First-principles data

Formula, Space group, System, Method, Remark, Result
Hf2PtPd, Cmmm, on the lattice of Ti2PtPd, r2SCAN, -, mean NN distance 2.772 Å; average nearest-neighbor distance at the 12-coordinate Hf site 2.788 Å
ZrTiZn2Si4, P4mm, on the lattice of ZrTiCu2Si4, r2SCAN, -, mean NN distance 2.568 Å; average nearest-neighbor distance at the 12-coordinate Zn site 2.701 Å
rhombohedral Ag4 Ru1, R3̄m, at the lattice parameters of RuPt₄, r2SCAN, -, mean NN distance 2.754 Å; average nearest-neighbor distance at the 12-coordinate Ag site 2.766 Å
ZrGeO4, I41/amd, "+1% biaxial strain in the (001) plane, other dimensions held", r2SCAN, -, mean NN distance 1.818 Å; minimum distance from Ge to its nearest neighbors 1.750 Å; distance from Ge to its farthest first-shell neighbor 1.750 Å
orthorhombic Al2 O5 Si1, Cmcm, at the lattice parameters of Al₂TiO₅, r2SCAN, -, mean NN distance 1.815 Å; average nearest-neighbor distance at the 6-coordinate Si site 1.864 Å
tetragonal Au1 Mg1 Se4 Zn2, I4̄2m, "(001)-plane biaxial strain: +2.4%, cell clamped out of plane", r2SCAN, -, mean NN distance 2.518 Å; minimum distance from Zn to its nearest neighbors 2.487 Å; distance from Zn to its farthest first-shell neighbor 2.487 Å
tetragonal As2 N1 Sr4, I4/mmm, at the lattice parameters of Sr₄Au₂N, r2SCAN, -, mean NN distance 2.748 Å; average nearest-neighbor distance at the 9-coordinate As site 3.446 Å
hexagonal Br1 F2 Na1, P6₃/mmc, at the lattice parameters of NaClF₂, r2SCAN, -, mean NN distance 2.055 Å; average nearest-neighbor distance at the 2-coordinate Br site 1.973 Å
orthorhombic Mo1 N2 V1, Pnnm, at the lattice parameters of NbMoN₂, PBEsol, -, mean NN distance 2.172 Å; average nearest-neighbor distance at the 6-coordinate V site 2.183 Å
VSe, P63/mmc, "-2.4% biaxial strain in the (0001) plane, other dimensions held", r2SCAN, not the ground state, mean NN distance 2.638 Å; minimum distance from V to its nearest neighbors 2.638 Å; distance from V to its farthest first-shell neighbor 3.099 Å
orthorhombic Mo2 W1, Fmmm, at the lattice parameters of NbMo₂, r2SCAN, -, mean NN distance 2.758 Å; average nearest-neighbor distance at the 8-coordinate W site 2.769 Å
tetragonal Cr1 Ge2, I4/mmm, at the lattice parameters of CrSi₂, r2SCAN, -, mean NN distance 2.437 Å; average nearest-neighbor distance at the 10-coordinate Ge site 2.496 Å
orthorhombic Hf1 O4 Pb1, Pmmm, at the lattice parameters of HfSnO₄, r2SCAN, -, mean NN distance 2.056 Å; average nearest-neighbor distance at the 6-coordinate Pb site 2.095 Å
LaAu2AgZn2, P-3m1, on the lattice of SrAu2AgZn2, r2SCAN, -, mean NN distance 2.762 Å; average nearest-neighbor distance at the 14-coordinate La site 3.412 Å
trigonal Ga1 In2 N4 Y1, P3m1, at the lattice parameters of ScIn₂GaN₄, r2SCAN, -, mean NN distance 2.055 Å; average nearest-neighbor distance at the 4-coordinate Y site 2.169 Å
rocksalt NbC, -, [110]–[001] shear strain: +3.6%, r2SCAN, -, mean NN distance 2.241 Å; minimum distance from C to its nearest neighbors 2.241 Å; distance from C to its farthest first-shell neighbor 2.241 Å
cubic Ni1 Y1, Pm3̄m, at the lattice parameters of YPt, r2SCAN, -, mean NN distance 3.016 Å; average nearest-neighbor distance at the 8-coordinate Ni site 3.016 Å
rhombohedral Al1 Ga3 In1 Sb5, R3m, "(0001)-plane biaxial strain: +2%, cell clamped out of plane", r2SCAN, -, mean NN distance 2.697 Å; minimum distance from Al to its nearest neighbors 2.694 Å; distance from Al to its farthest first-shell neighbor 2.728 Å
tetragonal Mo2 Ru3, I4/mmm, at the lattice parameters of V₂Ru₃, r2SCAN, -, mean NN distance 2.525 Å; average nearest-neighbor distance at the 8-coordinate Mo site 2.572 Å
orthorhombic Ag1 Ga2 In1, Pmm2, at the lattice parameters of AgInSn₂, r2SCAN, -, mean NN distance 2.967 Å; mean radius of the first coordination shell around the gallium site 3.292 Å
trigonal Hf1 Se2 Te2 Zr1, P3̄m1, "(0001)-plane biaxial strain: +1%, cell clamped out of plane", r2SCAN+D3(BJ), -, mean NN distance 2.793 Å; minimum distance from Hf to its nearest neighbors 2.698 Å; distance from Hf to its farthest first-shell neighbor 2.698 Å
tetragonal Au2 Nb3, I4/mmm, "(001)-plane biaxial strain: +2.4%, cell clamped out of plane", r2SCAN, -, mean NN distance 2.892 Å; minimum distance from Nb to its nearest neighbors 2.889 Å; distance from Nb to its farthest first-shell neighbor 3.483 Å
orthorhombic As1 Ba2 Ca1 Na3 P2, Amm2, at the lattice parameters of Na₃Ba₂CaP₂Sb, r2SCAN, -, mean NN distance 3.087 Å; average nearest-neighbor distance at the 9-coordinate As site 3.139 Å
trigonal In7 Zn2, P3̄1m, at the lattice parameters of In₇Pb₂, PBEsol, -, mean NN distance 3.190 Å; average nearest-neighbor distance at the 12-coordinate Zn site 3.288 Å
MoSi2-type Ti₂Pd, I4/mmm, "(110)-plane biaxial strain: +1.5%, cell clamped out of plane", r2SCAN, -, mean NN distance 2.745 Å; minimum distance from Pd to its nearest neighbors 2.745 Å; distance from Pd to its farthest first-shell neighbor 2.772 Å
hexagonal Ni2 Sn1 Zr1, P6₃/mmc, at the lattice parameters of ZrNi₂Al, r2SCAN, -, mean NN distance 2.519 Å; average nearest-neighbor distance at the 6-coordinate Sn site 2.469 Å
α-CdP₂, -, "uniaxial ε_[010] = -1.5%, ε⊥ = 0", r2SCAN, -, mean NN distance 2.291 Å; minimum distance from Cd to its nearest neighbors 2.539 Å; distance from Cd to its farthest first-shell neighbor 2.598 Å
monoclinic S1 Sn4 Te3, C2/m, at the lattice parameters of Pb₄STe₃, r2SCAN, -, mean NN distance 3.123 Å; average nearest-neighbor distance at the 6-coordinate Sn site 3.200 Å
orthorhombic Ba2 O7 Ta2, Imma, [001]–[010] shear strain: +3.6%, r2SCAN, -, mean NN distance 2.077 Å; minimum distance from Ta to its nearest neighbors 1.930 Å; distance from Ta to its farthest first-shell neighbor 2.051 Å
tetragonal Be1 Ge1 Li2 Se4, I4̄, at the lattice parameters of Li₂BeSiSe₄, r2SCAN, -, mean NN distance 2.316 Å; average nearest-neighbor distance at the 4-coordinate Ge site 2.360 Å
tetragonal Cu2 S4 Si1 Sn1, I4̄2m, at the lattice parameters of Cu₂CoSiS₄, r2SCAN, -, mean NN distance 2.180 Å; average nearest-neighbor distance at the 4-coordinate Sn site 2.605 Å
trigonal Ir1 Rb1 S2, P3̄m1, at the lattice parameters of KIrS₂, r2SCAN, -, mean NN distance 2.592 Å; average nearest-neighbor distance at the 14-coordinate Rb site 3.432 Å